We ran finite-field PBEsol on those unreacted O-H bonds that were held in place (2 per cell) around the step Y-O-H* + HfCl4 → Y-O-HfCl3* + HCl (earlier: YCp3 binds at O-H and loses Cp as CpH, then H2O replaces the grafted group's Cp with OH, releasing CpH (twice)) on OH-terminated α-cristobalite SiO<sub>2</sub>(101) with 4.9 single Si-OH groups per nm² (1.6 nm² surface cell) (remark: not checked against measurements; another conformer than in r2SCAN+rVV10; one OH had gained or lost an atom beforehand, which the equation doesn't show; the product may have lower forms; each bond is taken as a local mode) and found that its total IR intensity of their stretching modes after the reaction step (electric field normal to the surface) is 10 km/mol. We ran PBE0-D3(BJ) on r2SCAN+rVV10 geometries on the reaction Nb-O + HBr → Nb-Br + H-O of one molecule with one Nb-O bond in amorphous Nb2O5 (at one 1.94 Å bond picked as typical, with the attacked Nb bonded to 7 O, and the leaving O to 2 Nb at an angle of 166° to the bond) (remark: the same calculation in r2SCAN+rVV10 missed its lab check on reaction energies; a learned potential made the glass; other bonds change too; the search is unsure in glasses with a metal; the attacked bond doesn't fully break) and found that its Δ<sub>r</sub>E relative to the infinitely separated molecule and glass, negative if exoergic is 0.11 eV. We ran r2SCAN ΔSCF on La on Hf's site next to interstitial H in monoclinic HfO2 [P21/c] (charge 0, atom: Hf with 7 O at 2.05 to 2.18 Å, 2.7 Å from the defect) (remark: such values missed their lab check, which had only other elements; the frozen core may make Hf's shifts 10 to 20% too large) and found that its ΔBE(Hf 4f) vs. defect-free bulk is 0.19 eV, its initial-state term of ΔE<sub>B</sub>(Hf 4f) (defective minus perfect crystal) is 0.20 eV and its screening contribution to the Hf 4f binding-energy shift with respect to the pristine crystal is -0.01 eV. When Si–Si bond cleavage in the silicon cluster model SiH(OH)<sub>2</sub>-SiH<sub>3</sub> by OH⁻ in the presence of N(CH<sub>3</sub>)<sub>4</sub>⁺ in aqueous solution (microsolvated by 3 additional H2O, c(preassociated etchant) = 1 mol/L, associative path) is calculated with ωB97M-V/SMD//B3LYP-D4 (remark: this method missed its lab check; rough, as its top isn't a saddle), the in vacuo electronic energy contribution to the free energy of activation at 25 °C is 51.3 kJ/mol, the implicit solvation contribution to the free energy barrier at 25 °C is -18.5 kJ/mol, the ZPE correction to the activation free energy at 25 °C is 5.3 kJ/mol, the thermal enthalpy component of the free energy barrier at 25 °C is -7.4 kJ/mol and the entropy term (-TΔS) of the free energy barrier at 25 °C is 17.7 kJ/mol. We ran HISS on Ga on Si's site near the interface of Si3N4 on the polar faces of GaN (2.6 Å into the amorphous Si3N4 from interface 1, the Ga face, (0001), of GaN against Si3N4, at a site bonded to 4 N) (remark: one site in one model; shallow levels aren't counted; the defect moves or rebonds away from this site) and found that its preferred charge state in the p-type limit (Fermi level at the GaN VBM) is 0.00 e and its most stable defect charge when the Fermi energy is at the bottom of the GaN conduction band is -1 e. When interstitial H near the interface of amorphous Al2O3 on ZnO(11-20) (1.9 Å into the amorphous Al2O3 from interface 1, bonded to 1 O at charge +1, bonded to 1 Al at charge -1) is calculated with HISS (remark: one site in one model; a metastable level in HSE06; the same calculation in HSE06 missed its lab check), the (0/-1) charge transition level above the VBM of ZnO is 2.22 eV. When an O atom (neighbours Zn at 1.92 Å (which has 4 O), Zn at 1.98 Å (4 O), Zn at 2.01 Å (4 O), In at 2.25 Å (5 O)) in In-Zn-O in the amorphous phase (In:Zn at. ratio 1:5) (pristine, quenched model 1, 1 eV broadening, energies calibrated against the measured ZnO peak) is calculated with r2SCAN with half a core hole (remark: such values missed their lab check; a learned potential made the glass), the O K-edge XANES onset energy at σ = 0.25 Mb is 531.65 eV, the center of gravity of the O K-edge absorption from 528 to 548 eV is 538.60 eV, the O K-edge NEXAFS peak position (1st of 3) is 533.5 eV, the E<sub>peak</sub> (O K-edge XAS, 2nd of 3 peaks) is 537.0 eV and the hν at O K-edge XAS peak 3 of 3 is 547.1 eV. When the reaction CNH* → CN* + H* on Si-terminated IrSi(011) (axes b < a < c) precovered with 15.3 Si per nm² (1.57 nm² cell) is calculated with optB88-vdW//rev-vdW-DF2 (remark: not checked against measurements; the surface itself rearranges; an adsorbed state may be short-lived; the layer is metastable), the ΔE<sub>rxn</sub> (species adsorbed separately) is -0.52 eV. We ran binary-encounter-Bethe (BEB) theory on Hartree-Fock orbitals with an ωB97M-V threshold on gaseous AsOBr3 (name: tribromooxoarsenic) (remark: not checked against measurements) and found that its total EI cross section (12 eV) is 0.256 Å². When the oxygen vacancy near the interface of a HfO<sub>2</sub>/SiO<sub>2</sub> bilayer on (001)-oriented Si<sub>0.75</sub>Ge<sub>0.25</sub> strained to the lattice parameter of Si (2.5 Å into the amorphous SiO2 from interface 1, the upper (001) face of Si0.75Ge0.25 against SiO2, at a site bonded to 2 Si, Fermi level at the VBM of Si0.75Ge0.25, against O2 molecules) is calculated with DFT-HSE06 (remark: one site in one model; not checked against measurements), the formation energy, charge state +2 is 8.23 eV, the formation energy, charge state +1 is 8.02 eV and the formation energy, charge state 0 is 5.73 eV. We ran DFT-HSE06 on Ru on the Al site (RuAl) in corundum (alumina) (charge +1, spin 1, about C1 symmetry, nucleus: O with 3 Al at 1.87 to 2.01 Å and 1 Ru at 1.93 Å, 1.93 Å from the atom with the most spin) and found that its ¹⁷O principal hyperfine coupling constant (smallest in magnitude) is -1.98 MHz, its intermediate-magnitude principal value of the ¹⁷O hyperfine tensor is 6.18 MHz, its largest-magnitude principal value of the ¹⁷O hyperfine tensor is -13.8 MHz and its core-polarisation term of the isotropic ¹⁷O HFCC is 5.81 MHz. When an H atom (of a hydroxyl; nearest O at 1.002 and 1.73 Å; its O has In at 2.14 Å (which has 4 O), In at 2.20 Å (5 O), In at 2.58 Å (6 O)) at an O vacancy holding two H (charge +2; as one H on metal and a hydroxyl; the missing O was bonded to 3 In; nearest metals In at 1.9 Å, In at 2.2 Å, In at 2.7 Å, In at 3.1 Å and In at 3.3 Å) in In-Zn-O in the amorphous phase (In:Zn at. ratio 5:1) is calculated with HSE06 on r2SCAN geometries (remark: such values missed their lab check, which had only other elements; a learned potential made the glass), the C_Q (e²qQ/h) of ²H is 0.189 MHz and the electric field gradient asymmetry parameter is 0.03. We ran ωB97M-V//r2SCAN+rVV10 on acetic acid adsorbed on bare Si(111), with adatoms and rest atoms (2×2) (coverage 0.65 per nm², reacted: 1 of its O on 1 Si, 1 of its C on 1 Si, inserted into a surface bond, and in the surface 1 Si-Si bond opened) (remark: the same calculation in r2SCAN+rVV10 missed its lab check; other products may be lower) and found that its reactive adsorption energy from the gas (negative if exothermic) is -1.65 eV. When monoclinic cobalt monogermanide [#12] is calculated with RPBE + Boltzmann transport (remark: the same calculation in r2SCAN missed its lab check), the ρ<sub>xx</sub> at 373 K (phonon-limited, along a) is 74.1 micro-ohm cm, the phonon-limited resistivity at 373 K, yy component, along b is 9.49 micro-ohm cm, the zz component of the phonon-limited resistivity tensor at 373 K is 55.9 micro-ohm cm, the ρ<sub>xz</sub> at 373 K (phonon-limited) is 2.57 micro-ohm cm and the phonon-limited electrical resistivity at 373 K, averaged over directions is 21.9 micro-ohm cm. We ran RPBE ΔSCF on r2SCAN+rVV10 geometries on a surface Ta atom (bonded to H and 10 Ta, and to C and Ga of the adsorbate; 0.1 Å above the adsorbate-free surface's top heavy atom) beside reacted GaMe3 (split into CH3Ga (on Ta) and 2 × CH3 (on Ta)) on clean Ta(110) surface (0.81 nm⁻² coverage) (remark: its lab check passed, but had no case like this; other products may be lower) and found that its Ta 4f7/2 binding energy (referenced to the Fermi level, calibrated to one measured line) is 21.94 eV and its binding energy offset of the tantalum 4f7/2 photoemission peak from the substrate's own peak is 0.38 eV. We ran RPBE ΔSCF on r2SCAN+rVV10 geometries on a C atom (in C5HF6O2; bonded to 3 F and C; one of 2 alike) of reacted hexafluoroacetylacetone (enol) (split into C5HF6O2 (on Ta) and H (on Ta)) on bare θ-TaN(0001), ending in Ta (1.12 nm⁻² coverage) (remark: its lab check passed, but had no case like this; the surface is metastable, as it has a lower form; other products may be lower) and found that its C 1s binding energy (referenced to the Fermi level, calibrated to one measured line) is 291.24 eV.